{"formula": "B2 ruthenium aluminide", "sg": "Pm3̄m", "case": "-3.6% [001] uniaxial strain", "xc": "DFT-r2SCAN", "density [g/cc]": 8.128, "average distance from each atom to its closest neighbor [angstrom]": 2.572, "shortest center-to-vertex distance in the Ru coordination polyhedron [angstrom]": 2.572, "longest Ru bond length in the first coordination shell [angstrom]": 2.572, "mean strain normal to the load axis [%]": 1.173, "experimental value": "unstrained RuAl (CsCl type (B2), Pm-3m): density = 7.87 g/cm³ (theoretical density)"}